Simulation summary

amorphous SiO₂ surface model (OH coverage = 4.1 nm⁻²), band of the antisymmetric deformation of CH3 bonded to O (4 modes per cell) at the reacting site after the step O-H* + SiPh(OMe)3 → O-SiPh(OMe)2* + MeOH, lateral cell size 1.5 nm²
functional: r2SCAN+rVV10
remark: such values missed their lab check in r2SCAN+rVV10; one small patch, and a learned potential made the glass; the product may have lower forms
lowest harmonic normal-mode frequency within the band: 1487 cm-1
harmonic frequency ω of the band's highest-frequency mode: 1498 cm-1

hydroxylated (-111) surface of monoclinic HfO₂ with 2.3 terminal OH/nm² and 2.3 bridging OH/nm², band of the antisymmetric C-H stretch of CH3 bonded to C (2 modes per cell) at the reacting site after the step OH* + EtSH → SEt* + H2O, lateral cell size 1.3 nm²
functional: r2SCAN+rVV10
remark: such values missed their lab check in r2SCAN+rVV10; the product may have lower forms
lowest harmonic normal-mode frequency within the band: 3080 cm-1
harmonic frequency ω of the band's highest-frequency mode: 3085 cm-1